Relaxed structures from a DFT study of interstitial O near the interface of amorphous HfO2 on amorphous Al2O3

They can include metastable forms and reference structures, such as a clean host or a free molecule. Learned potentials proposed many of the starting structures, and made any amorphous part.

A periodic cell (Al52Hf40O159, charge +2), relaxed in HSE06:
251
Lattice="11 0 0 0 11 0 0 0 23.3476" pbc="T T T"
Al 3.312 7.149 0.018
O 0.757 4.511 0.155
Hf 0.062 6.544 0.227
Hf 1.181 9.472 0.346
Hf 4.689 2.3 0.425
O 2.406 0.152 0.549
O 9.675 3.089 0.518
O 3.755 5.445 0.538
O 7.158 7.284 0.605
Hf 8.171 1.857 0.817
Hf 4.527 9.985 0.947
Hf 8.114 8.945 1.085
O 1.752 7.578 1.19
O 10.103 8.237 1.168
O 4.429 7.796 1.336
O 8.58 10.991 1.488
O 7.48 5.002 1.565
O 0.967 1.923 1.668
Hf 5.372 5.801 1.812
O 6.325 9.809 1.78
O 5.068 3.753 1.944
O 4.415 1.155 2.005
O 10.218 5.681 2.043
Hf 0.076 3.759 2.126
O 0.933 9.781 2.391
O 3.479 9.915 2.641
Hf 2.296 0.654 2.72
O 7.095 1.779 2.676
O 1.66 4.38 3.013
Hf 2.954 7.979 3.051
Hf 10.743 8.186 3.16
O 8.439 9.015 3.17
Hf 8.434 5.279 3.299
Hf 7.355 10.862 3.326
O 3.992 6.282 3.407
O 9.518 3.495 3.511
O 6.624 6.493 3.466
Hf 5.198 2.596 3.633
O 1.288 7.047 3.732
O 3.386 1.761 4.094
O 9.432 6.945 4.224
O 7.035 4.001 4.294
O 1.139 0.815 4.381
O 8.895 0.542 4.507
O 4.396 4.18 4.558
Hf 2.495 5.188 4.58
Hf 7.465 7.964 4.736
O 6.364 9.765 4.762
Hf 8.317 2.498 4.953
O 3.189 8.502 4.955
O 10.762 9.076 4.97
O 6.357 1.6 5.155
Hf 10.682 0.042 5.447
Hf 5.664 5.58 5.386
O 1.744 3.528 5.537
O 7.724 6.049 5.699
O 5.727 7.574 5.811
Hf 2.486 1.582 5.979
Hf 4.595 9.248 6.032
O 4.042 0.199 6.116
O 10.288 2.058 6.198
O 10.005 5.103 6.22
O 1.24 6.055 6.177
Hf 10.384 7.172 6.193
O 8.554 8.574 6.299
O 3.798 5.733 6.507
O 4.094 2.701 6.737
O 8.114 3.137 6.834
O 1.336 10.968 6.775
Hf 5.539 1.248 7.117
Hf 0.61 4.081 7.06
O 6.137 4.898 7.246
Hf 8.257 5.069 7.381
O 0.77 8.187 7.4
O 9.829 10.655 7.422
O 7.623 0.829 7.548
Hf 7.859 9.854 7.627
Hf 2.444 6.959 7.703
O 5.812 10.1 7.701
O 1.6 2.372 7.857
O 3.652 8.647 7.859
Hf 9.335 1.811 8.033
Hf 4.417 4.209 8.029
O 9.418 6.845 8.016
O 2.062 4.947 8.276
Hf 0.615 9.989 8.341
O 9.94 3.872 8.513
O 5.791 2.623 8.597
O 3.966 0.86 8.794
O 0.033 0.798 9.387
O 7.793 5.646 9.429
O 4.186 5.961 9.358
O 8.383 9.367 9.441
Hf 4.3 9.919 9.425
Hf 2.123 1.619 9.674
O 1.857 7.061 9.742
O 2.13 10.339 9.691
O 3.566 3.409 9.844
O 7.429 4.314 9.751
Hf 9.455 7.483 9.935
O 8.913 2.043 10.012
O 10.952 8.763 9.979
O 5.849 8.544 10.081
Hf 2.335 5.189 10.305
O 5.845 0.099 10.449
Hf 5.196 2.053 10.443
O 6.215 4.246 10.449
O 0.98 3.675 10.513
Hf 9.527 3.911 10.63
Hf 4.786 7.06 10.906
O 10.298 5.946 10.977
O 3.57 8.743 11.065
Hf 7.216 9.741 11.136
O 3.538 1.276 11.225
Hf 10.216 0.78 11.294
Hf 1.504 8.867 11.373
O 8.35 7.941 11.536
O 1.204 1.378 11.674
O 8.243 0.369 11.893
O 3.307 5.983 11.962
O 10.204 2.682 12.081
O 6.228 6.313 12.121
Al 0.919 3.151 12.22
O 8.27 4.318 12.158
O 10.978 10.062 12.158
Al 6.517 4.457 12.289
O 5.774 2.714 12.427
Al 10.73 6.216 12.716
O 1.109 7.385 12.725
Al 2.694 1.155 12.767
O 0.675 4.754 13.035
Al 7.508 7.287 13.005
O 6.759 9.094 13.001
O 2.139 10.378 13.226
O 2.272 2.903 13.348
Al 8.306 1.288 13.44
O 9.108 6.302 13.555
Al 2.835 6.597 13.616
O 4.2 0.672 13.661
O 9.926 0.714 13.744
Al 0.391 10.631 13.917
Al 5.48 1.797 13.972
O 3.593 8.202 13.96
O 6.689 4.579 14.05
Al 8.46 4.554 14.083
O 6.873 0.66 14.267
O 8.709 2.786 14.304
Al 3.61 10.025 14.29
O 4.429 5.883 14.454
Al 6.789 9.866 14.603
Al 1.558 4.096 14.669
O 6.807 7.298 14.754
O 0.941 1.193 14.898
Al 10.319 2.12 14.975
O 1.994 5.846 15.036
Al 4.952 7.562 15.008
Al 5.402 4.65 15.207
O 10.865 3.839 15.324
O 5.196 9.531 15.281
O 10.845 9.635 15.258
O 5.177 2.844 15.394
O 8.192 9.317 15.549
O 8.503 5.176 15.847
O 3.092 10.803 15.8
Al 8.204 7.427 15.922
O 2.417 3.206 15.987
Al 2.256 1.356 16.055
O 9.96 7.132 16.228
O 9.678 1.225 16.351
Al 9.352 10.43 16.385
Al 10.266 5.215 16.463
Al 0.077 8.461 16.551
O 4.333 7.354 16.655
Al 2.319 6.279 16.794
O 5.888 4.933 16.915
Al 4.351 10.333 17.036
Al 5.526 2.395 17.145
O 1.654 7.936 17.163
O 7.267 2.864 17.332
Al 7.661 4.667 17.343
O 0.763 5.534 17.333
O 5.352 0.725 17.378
O 7.369 7.238 17.493
Al 8.524 1.672 17.583
O 8.031 10.995 17.617
O 10.353 9.7 17.665
O 2.549 1.567 17.754
Al 2.585 3.406 17.777
Al 5.617 7.64 17.817
O 3.231 5.189 17.874
O 9.659 4.402 17.979
O 5.52 9.351 18.031
O 2.967 10.09 18.221
O 4.445 3.184 18.41
Al 4.933 4.995 18.47
Al 2.134 8.673 18.705
Al 6.853 10.297 18.695
O 1.222 3.558 18.944
Al 0.207 5.042 19.018
O 9.121 2.091 19.149
O 7.654 5.157 19.065
O 5.335 6.603 19.183
Al 2.704 0.527 19.265
Al 8.011 7.02 19.282
Al 10.714 10.401 19.257
O 0.875 0.667 19.543
O 9.722 6.949 19.535
O 7.622 8.903 19.523
Al 8.855 3.88 19.608
O 0.704 9.016 19.697
O 1.132 6.278 19.952
O 3.077 7.933 19.959
O 6.714 0.461 20.111
Al 1.027 2.332 20.203
O 2.777 2.008 20.299
O 5.38 4.457 20.274
Al 4.001 3.23 20.39
O 9.469 10.824 20.402
Al 8.275 1.314 20.549
Al 0.022 7.579 20.46
O 10.32 4.241 20.553
O 3.796 10.657 20.553
Al 2.701 6.323 20.782
O 7.883 3.092 20.906
Al 5.731 6.116 20.989
O 7.272 7.005 21.018
O 3.004 4.548 21.123
Al 7.252 8.748 21.23
Al 3.99 8.905 21.156
Al 5.295 0.329 21.263
O 5.088 2.274 21.435
O 5.666 9.394 21.588
Al 6.405 3.516 21.659
O 4.327 6.979 21.73
O 0.486 2.411 21.911
Al 9.552 10.66 22.141
O 0.102 8.095 22.182
O 8.483 1.035 22.327
Al 10.384 3.866 22.348
O 6.382 5.125 22.43
O 1.943 6.344 22.43
O 8.417 9.329 22.44
O 9.456 5.542 22.727
O 3.117 8.963 22.799
Al 2.511 4.562 22.893
O 0.083 10.953 22.914
O 5.163 0.417 23.038
O 2.818 2.8 23.231
Al 1.341 1.546 23.279
O 6.628 2.741 23.318
Al 7.787 5.762 23.302

A periodic cell (Al52Hf40O159, charge -1, net moment 1 μB), relaxed in HSE06:
251
Lattice="11 0 0 0 11 0 0 0 23.3476" pbc="T T T"
Al 7.795 5.742 0.001
Al 3.32 7.158 0.031
O 0.768 4.513 0.149
Hf 0.06 6.544 0.251
Hf 1.186 9.486 0.331
Hf 4.708 2.284 0.425
O 2.406 0.16 0.51
O 9.678 3.084 0.512
O 3.769 5.449 0.529
O 7.142 7.269 0.613
Hf 8.173 1.839 0.807
Hf 4.516 9.995 0.975
Hf 8.084 8.951 1.1
O 1.742 7.598 1.185
O 10.06 8.212 1.152
O 4.43 7.806 1.341
O 8.585 10.972 1.433
O 0.979 1.938 1.646
O 7.479 4.989 1.601
Hf 5.372 5.791 1.843
O 6.31 9.814 1.799
O 5.064 3.728 1.927
O 4.394 1.106 1.971
O 10.21 5.646 2.024
Hf 0.075 3.763 2.147
O 0.859 9.853 2.33
O 7.022 1.741 2.554
O 3.41 9.899 2.635
Hf 2.288 0.672 2.712
O 1.65 4.399 3.032
Hf 2.94 7.957 3.088
Hf 10.698 8.277 3.143
O 8.441 9.027 3.171
O 3.953 6.245 3.348
Hf 8.441 5.262 3.361
Hf 7.321 10.882 3.381
O 9.527 3.469 3.511
O 6.617 6.467 3.493
Hf 5.249 2.57 3.633
O 1.223 7.136 3.732
O 3.421 1.757 4.064
O 9.456 6.952 4.185
O 7.052 3.934 4.297
O 8.953 0.543 4.377
O 1.165 0.828 4.367
O 4.482 4.184 4.531
Hf 2.58 5.114 4.618
O 6.365 9.702 4.742
Hf 7.537 7.956 4.786
O 6.442 1.461 5.019
Hf 8.375 2.453 5
O 3.268 8.428 4.97
O 10.758 9.093 4.963
Hf 5.769 5.552 5.424
Hf 10.681 0.057 5.452
O 1.811 3.484 5.544
O 7.822 5.954 5.628
O 5.808 7.524 5.845
Hf 2.541 1.532 5.977
O 4.085 0.133 6.083
O 10.132 5.043 6.135
O 1.376 6.04 6.14
Hf 10.58 7.14 6.114
Hf 4.659 9.199 6.085
O 10.202 1.992 6.161
O 8.588 8.533 6.343
O 3.887 5.667 6.462
O 4.218 2.634 6.63
O 1.34 10.961 6.722
O 8.112 3.159 6.835
Hf 0.71 4.077 7.124
Hf 5.589 1.139 7.168
O 0.931 8.193 7.344
O 7.65 0.722 7.392
O 6.272 5.028 7.369
Hf 8.434 5.06 7.392
O 9.849 10.579 7.364
Hf 2.55 6.94 7.743
O 5.861 10.051 7.714
O 1.674 2.338 7.808
Hf 7.893 9.715 7.805
Hf 4.527 4.126 7.946
O 9.71 6.759 7.905
O 3.727 8.623 7.887
Hf 9.287 1.736 8.064
O 2.092 4.981 8.287
Hf 0.599 9.981 8.312
O 5.903 2.616 8.518
O 10.073 3.785 8.469
O 4.055 0.844 8.783
O 7.399 7.786 8.817
O 4.367 5.95 9.186
O 10.879 0.875 9.333
O 8.075 5.456 9.491
Hf 4.262 9.905 9.525
O 3.681 3.352 9.631
O 2.077 10.466 9.567
Hf 2.186 1.712 9.698
O 8.601 10.007 9.66
O 8.427 2.272 9.791
O 2.034 7.084 9.813
Hf 9.413 7.352 9.846
O 10.948 8.675 9.853
Hf 6.206 6.353 9.988
O 5.839 8.454 10.178
Hf 5.305 2.18 10.433
Hf 2.713 5.2 10.361
O 5.815 0.08 10.491
Hf 9.237 3.939 10.499
O 1.402 3.633 10.552
O 5.864 4.266 10.608
O 10.287 5.902 10.945
O 3.586 1.494 11.247
O 3.446 9.133 11.169
Hf 7.242 9.831 11.151
Hf 10.226 0.616 11.251
Hf 1.532 8.7 11.262
O 8.323 7.942 11.414
O 1.202 1.295 11.627
O 10.197 2.641 11.726
O 8.238 0.475 11.906
O 6.387 6.286 12.008
Al 0.874 3.125 12.141
O 8.206 4.277 12.167
O 3.149 5.648 12.173
O 0.009 9.985 12.153
Al 6.433 4.402 12.27
O 5.961 2.568 12.5
Al 2.707 1.141 12.738
Al 10.728 6.151 12.667
O 1.107 7.32 12.721
Al 7.523 7.324 12.948
O 6.939 9.132 13.049
O 0.475 4.621 13.111
Al 8.329 1.375 13.416
O 2.13 2.796 13.404
O 2.111 10.5 13.387
O 9.088 6.324 13.521
O 4.262 0.623 13.61
Al 2.844 6.571 13.625
O 10 0.808 13.664
Al 0.391 10.65 13.93
Al 5.543 1.717 13.996
O 6.644 4.571 14.049
Al 8.419 4.59 14.023
O 3.548 8.206 14.036
O 8.781 2.851 14.285
Al 3.609 10.037 14.292
O 6.973 0.652 14.36
O 4.42 5.883 14.53
Al 1.514 4.062 14.649
Al 6.838 9.858 14.64
O 6.793 7.29 14.734
Al 10.335 2.13 15.013
O 1.96 5.817 15.041
Al 4.945 7.562 15.013
O 0.868 1.15 15.101
Al 5.378 4.616 15.214
O 10.783 9.633 15.243
O 5.227 9.532 15.3
O 5.194 2.788 15.421
O 10.895 3.802 15.465
O 8.184 9.27 15.632
O 8.491 5.197 15.838
O 3.187 10.874 15.821
Al 8.197 7.373 15.893
O 2.455 3.221 15.99
Al 2.275 1.375 16.073
O 9.963 7.117 16.23
O 9.572 1.207 16.304
Al 9.338 10.413 16.397
Al 10.273 5.211 16.469
Al 0.067 8.46 16.524
O 4.327 7.366 16.677
Al 2.308 6.271 16.774
O 5.874 4.915 16.925
Al 4.386 10.329 17.041
O 1.649 7.943 17.143
Al 5.527 2.378 17.173
Al 7.651 4.687 17.34
O 7.262 2.872 17.367
O 0.755 5.559 17.369
O 5.399 0.705 17.485
O 7.368 7.197 17.489
Al 8.503 1.66 17.587
O 10.374 9.703 17.663
O 8.044 10.981 17.664
O 2.569 1.585 17.778
Al 2.579 3.421 17.774
Al 5.623 7.623 17.815
O 3.223 5.196 17.885
O 9.649 4.417 17.991
O 5.516 9.328 18.052
O 2.971 10.091 18.216
O 4.441 3.187 18.429
Al 4.924 4.994 18.474
Al 2.137 8.67 18.686
Al 6.828 10.307 18.697
O 1.215 3.561 18.951
Al 0.198 5.05 19.03
O 9.148 2.079 19.139
O 7.647 5.155 19.074
O 5.333 6.595 19.187
Al 2.71 0.527 19.263
Al 8.014 7.018 19.275
Al 10.718 10.394 19.256
O 0.877 0.662 19.539
O 9.724 6.952 19.542
O 7.628 8.902 19.506
Al 8.85 3.873 19.597
O 0.713 9.01 19.695
O 1.126 6.272 19.979
O 3.073 7.93 19.952
O 6.721 0.453 20.124
Al 1.025 2.327 20.199
O 2.77 2.002 20.315
O 5.373 4.456 20.287
Al 3.995 3.226 20.393
O 9.475 10.806 20.404
Al 8.286 1.302 20.534
Al 0.025 7.581 20.47
O 3.795 10.656 20.549
O 10.304 4.239 20.559
Al 2.704 6.325 20.791
O 7.862 3.072 20.863
Al 5.743 6.113 20.993
O 7.272 7.011 21
O 2.999 4.549 21.122
Al 7.257 8.748 21.212
Al 3.992 8.899 21.151
Al 5.298 0.32 21.262
O 5.085 2.263 21.425
Al 6.407 3.51 21.648
O 5.668 9.386 21.55
O 4.333 6.976 21.724
O 0.492 2.419 21.905
O 0.102 8.096 22.184
Al 9.539 10.649 22.15
O 8.491 1.04 22.303
Al 10.389 3.873 22.359
O 6.416 5.12 22.418
O 1.955 6.352 22.438
O 8.399 9.323 22.437
O 9.455 5.542 22.732
O 3.129 8.963 22.791
Al 2.521 4.568 22.899
O 0.083 10.954 22.884
O 5.183 0.396 23.03
O 2.839 2.806 23.223
Al 1.355 1.558 23.267
O 6.637 2.736 23.287

A periodic cell (Al52Hf40O158), relaxed in r2SCAN:
250
Lattice="11 0 0 0 11 0 0 0 23.3476" pbc="T T T"
Al 3.317 7.146 0.023
O 0.771 4.503 0.149
Hf 0.072 6.538 0.236
Hf 1.193 9.475 0.329
Hf 4.707 2.296 0.435
O 2.426 0.148 0.514
O 9.681 3.098 0.519
O 3.759 5.441 0.536
O 7.129 7.268 0.617
Hf 8.178 1.855 0.815
Hf 4.52 9.982 0.946
Hf 8.099 8.944 1.098
O 1.746 7.585 1.205
O 10.073 8.207 1.155
O 4.44 7.793 1.325
O 8.579 10.98 1.45
O 0.973 1.921 1.635
O 7.521 4.986 1.569
Hf 5.42 5.8 1.775
O 6.308 9.797 1.788
O 5.082 3.751 1.928
O 4.403 1.134 1.994
O 10.252 5.665 2.037
Hf 0.087 3.747 2.141
O 0.889 9.829 2.348
O 7.042 1.767 2.591
O 3.449 9.897 2.631
Hf 2.277 0.653 2.705
O 1.688 4.364 2.999
Hf 2.993 7.947 3.071
Hf 10.771 8.188 3.124
O 8.444 9.038 3.16
Hf 8.454 5.268 3.338
Hf 7.315 10.886 3.334
O 4.046 6.261 3.404
O 6.639 6.505 3.417
O 9.527 3.475 3.517
Hf 5.204 2.577 3.625
O 1.306 7.039 3.723
O 3.38 1.741 4.072
O 9.471 6.952 4.175
O 1.097 0.875 4.328
O 7.016 3.972 4.255
O 8.892 0.547 4.421
O 4.4 4.15 4.553
Hf 2.512 5.168 4.6
Hf 7.498 7.967 4.703
O 6.373 9.755 4.754
O 10.781 9.076 4.928
Hf 8.329 2.484 4.985
O 3.207 8.47 4.959
O 6.371 1.535 5.076
Hf 5.691 5.592 5.295
Hf 10.649 0.053 5.407
O 1.738 3.526 5.55
O 7.777 5.989 5.572
O 5.769 7.562 5.781
Hf 2.458 1.555 5.952
O 4.008 0.153 6.102
Hf 10.498 7.181 6.136
Hf 4.615 9.226 6.061
O 10.161 2.021 6.181
O 10.067 5.09 6.184
O 1.292 6.085 6.154
O 8.564 8.505 6.278
O 3.813 5.75 6.404
O 4.092 2.636 6.647
O 1.289 10.977 6.691
O 8.083 3.229 6.807
Hf 5.525 1.198 7.125
Hf 0.662 4.108 7.135
O 6.188 5.045 7.215
O 9.8 10.604 7.3
O 7.612 0.83 7.436
Hf 8.306 5.125 7.353
O 0.846 8.238 7.388
Hf 7.883 9.838 7.563
O 5.858 10.059 7.647
Hf 2.477 6.994 7.711
O 1.583 2.331 7.864
Hf 4.452 4.204 7.852
O 9.577 6.83 7.925
O 3.706 8.633 7.865
Hf 9.242 1.849 8.082
O 2.115 4.996 8.25
Hf 0.565 10.068 8.327
O 5.883 2.722 8.423
O 10.029 3.839 8.517
O 4.163 0.875 8.833
O 4.399 5.917 9.222
O 10.579 0.757 9.371
O 7.886 5.706 9.446
O 8.363 9.29 9.37
Hf 4.307 9.867 9.511
O 2.083 10.597 9.491
O 3.731 3.382 9.575
Hf 2.333 1.788 9.702
O 8.182 2.478 9.746
O 2.016 7.102 9.794
Hf 9.478 7.408 9.851
O 10.963 8.763 9.922
O 5.827 8.36 10.088
Hf 6.09 6.332 10.247
Hf 5.449 2.168 10.334
Hf 2.731 5.216 10.341
O 5.884 0.015 10.452
O 1.458 3.653 10.541
Hf 9.185 3.997 10.504
O 5.828 4.182 10.792
O 10.302 5.926 10.941
Hf 7.216 9.671 11.085
O 3.426 9.203 11.154
O 3.742 1.626 11.296
Hf 1.55 8.673 11.303
Hf 10.343 0.585 11.361
O 8.23 7.769 11.386
O 1.301 1.323 11.581
O 10.212 2.672 11.606
O 8.326 0.325 11.741
Al 0.897 3.145 12.116
O 3.199 5.707 12.134
O 8.256 4.381 12.205
O 6.302 6.219 12.212
O 0.089 9.94 12.227
Al 6.499 4.306 12.393
O 6.421 2.357 12.598
Al 2.8 1.179 12.735
Al 10.73 6.146 12.684
O 1.127 7.295 12.74
Al 7.526 7.269 13.015
O 6.953 9.076 13.019
O 0.48 4.613 13.099
Al 8.204 1.434 13.224
O 2.147 2.805 13.402
O 2.161 10.56 13.407
O 4.347 0.614 13.6
O 10.01 0.847 13.568
O 9.115 6.344 13.576
Al 2.862 6.557 13.63
O 3.566 8.196 14.025
Al 0.433 10.675 13.975
Al 5.658 1.633 14.066
O 6.673 4.498 14.142
Al 8.463 4.586 14.095
O 8.784 2.834 14.225
Al 3.652 10.041 14.29
O 7.074 0.558 14.375
O 4.428 5.846 14.545
Al 6.879 9.793 14.634
Al 1.511 4.055 14.658
O 6.802 7.274 14.775
Al 10.294 2.119 14.97
O 1.966 5.809 15.039
Al 4.952 7.539 15.02
O 0.853 1.156 15.108
O 10.796 9.634 15.245
Al 5.367 4.576 15.262
O 5.252 9.509 15.295
O 10.875 3.8 15.448
O 5.216 2.729 15.454
O 8.212 9.224 15.65
O 3.222 10.892 15.817
O 8.504 5.194 15.87
Al 8.221 7.353 15.93
O 2.459 3.221 15.993
Al 2.273 1.373 16.078
O 9.568 1.202 16.287
O 9.989 7.101 16.258
Al 9.332 10.408 16.405
Al 10.298 5.208 16.487
Al 0.08 8.459 16.527
O 4.311 7.34 16.681
Al 2.345 6.272 16.778
O 5.878 4.904 16.955
O 1.661 7.936 17.143
Al 4.389 10.316 17.055
Al 5.545 2.346 17.219
O 7.276 2.863 17.392
Al 7.658 4.684 17.37
O 0.793 5.534 17.371
O 5.431 0.668 17.543
O 7.37 7.176 17.51
Al 8.528 1.655 17.596
O 10.377 9.694 17.666
O 8.056 10.974 17.68
O 2.588 1.58 17.782
Al 2.587 3.417 17.78
Al 5.617 7.6 17.822
O 3.242 5.184 17.906
O 9.666 4.422 18.01
O 5.508 9.301 18.052
O 2.969 10.088 18.213
O 4.455 3.165 18.456
Al 4.938 4.976 18.508
Al 2.143 8.663 18.686
Al 6.802 10.321 18.691
O 1.227 3.546 18.959
Al 0.221 5.034 19.033
O 7.655 5.152 19.104
O 9.166 2.079 19.155
O 5.344 6.588 19.209
Al 2.714 0.519 19.269
Al 8.006 7.026 19.297
Al 10.719 10.384 19.257
O 0.878 0.655 19.531
O 7.592 8.902 19.522
Al 8.865 3.874 19.617
O 9.714 6.985 19.557
O 0.729 9.013 19.704
O 3.09 7.919 19.943
O 1.126 6.275 19.975
O 6.726 0.453 20.142
Al 1.02 2.311 20.203
O 2.767 1.983 20.34
O 5.382 4.448 20.309
Al 3.994 3.208 20.405
O 9.479 10.798 20.41
Al 8.295 1.3 20.548
Al 0.028 7.589 20.473
O 3.812 10.646 20.549
O 10.322 4.248 20.566
Al 2.705 6.317 20.781
O 7.879 3.078 20.892
Al 5.742 6.112 21.011
O 7.281 7.002 21.045
O 2.998 4.54 21.12
Al 7.253 8.75 21.233
Al 3.998 8.892 21.151
Al 5.305 0.327 21.278
O 5.092 2.256 21.436
O 5.665 9.382 21.609
Al 6.408 3.509 21.66
O 4.332 6.971 21.734
O 0.482 2.406 21.907
O 0.116 8.111 22.191
Al 9.554 10.647 22.155
O 8.504 1.038 22.321
Al 10.395 3.866 22.356
O 1.951 6.347 22.433
O 8.416 9.318 22.446
O 6.386 5.119 22.456
O 9.468 5.552 22.721
O 3.117 8.952 22.787
Al 2.519 4.555 22.898
O 0.097 10.957 22.896
O 5.196 0.411 23.049
O 2.836 2.794 23.221
Al 1.358 1.537 23.256
O 6.641 2.739 23.302
Al 7.806 5.761 23.313
